Computed values

| formula | symmetry | system | theory | remark | result |
|---|---|---|---|---|---|
| MgO | Fm-3m | Tc on Mg's site, net spin 3 μB at charge +2 and 2 μB at charge +1 | r²SCAN | from an extrapolated curve; such barriers missed their lab check, and real ones can be far lower | ΔE_b for electron capture, q = +2 (classical, from potential energy curves along the configuration coordinate) 1.19 eV |
| amorphous mixed oxide of indium, gallium and zinc in the atomic proportions 1:1:2 | - | Zn atom (bonded to 4 O; 3.50 Å from the defect) at interstitial H (charge -1; as a hydroxyl; nearest metals Ga at 2.3 Å, Zn at 2.4 Å, In at 3.0 Å, Ga at 3.1 Å and In at 3.1 Å) | HSE06 on r2SCAN geometries | such values missed their lab check; a learned potential made the glass; it may ionize in a larger cell; metals trap two of the electrons, and in HSE06 such forms are almost never as stable as charge +1 | C_Q(⁶⁷Zn) -14.7 MHz |
| Si(100)-(2×1):Br with one Br on each dimer atom | - | etch step (*Si)2SiBr2 + Cl(g) → (*Si)SiBr2Cl + *Si• (Cl• breaking the Si-Si back bond; once the site has reacted with 1 Br2), cell area 1.18 nm² | r2SCAN+rVV10 | includes the strain of a crowded layer; one ligand starts as a bridge to another atom; other bonds change too | product-state length of the new Si-Cl bond 2.06 Å |
| reaction Ir(MeCp)(cod)* → Ir(cyclo[CCH2CH2CHCHCH2CH2CH])(MeCp)* + H* on Ir(111) precovered with 7.4 O per nm² | - | 1.61 nm² cell, cod: 1,5-cyclooctadiene | RPBE//rev-vdW-DF2 | it binds differently on the clean surface; the clean surface's value is doubtful | transition-state energy relative to that on the clean surface, both referenced to the gas phase 0.12 eV |
| α-quartz SiO2 | #154 | Zr–K complex (Zr(Si)–K(i)), net charge +1 e | r²SCAN | - | Q_O (Bader, single atom at r = 1.6 Å from the defect centre) -1.47 e; Q_O (Bader, single atom at r = 1.9 Å from the defect centre) -1.45 e; Q_O (Bader, single atom at r = 2.4 Å from the defect centre) -1.44 e; Q_Si (Bader, single atom at r = 2.8 Å from the defect centre) 3.22 e; Q_O (Bader, single atom at r = 2.9 Å from the defect centre) -1.62 e; Q_O (Bader, single atom at r = 3.0 Å from the defect centre) -1.62 e |
| cubic RuSi (ruthenium silicide) | #221 | uniaxial strain ⊥ (111), zero transverse strain | r²SCAN | past the first instability in r2SCAN | separation of the ruthenium–silicon neighbours most extended by the load at 45% applied tensile strain 3.658 Å; separation of the ruthenium–silicon neighbours most extended by the load at 48% applied tensile strain 3.734 Å; separation of the ruthenium–silicon neighbours most extended by the load at 51% applied tensile strain 3.810 Å; separation of the ruthenium–silicon neighbours most extended by the load at 54% applied tensile strain 3.885 Å; separation of the ruthenium–silicon neighbours most extended by the load at 57% applied tensile strain 3.961 Å; separation of the ruthenium–silicon neighbours most extended by the load at 60% applied tensile strain 4.037 Å |
| wurtzite AlN with Sr on 4.17% of the cation sites and Ge on 4.17% of the cation sites | - | stress-free, one quasi-random Al44Sr2Ge2N48 cell, uniform polarization reversal through the layered hexagonal structure | r2SCAN+rVV10 | - | volume per cation site (TS) 20.30 Å³; (c/a)_TS 1.282; calculated band-gap energy (at the transition state) 2.83 eV |
| MeCpPtMe3 + HBr gas-phase protolysis to Pt(CH3)3Br + MeCpH | - | MeCpH: 1-methylcyclopentadiene | transition-state theory with Eckart tunneling on ωB97M-V//ωB97X-D3(BJ) | this method missed its lab check on rates | log₁₀ reaction probability per collision (100 °C, high-pressure limit) -15.5; log₁₀ reaction probability per collision (200 °C, high-pressure limit) -13.1; log₁₀ reaction probability per collision (300 °C, high-pressure limit) -11.6; log₁₀ reaction probability per collision (400 °C, high-pressure limit) -10.5 |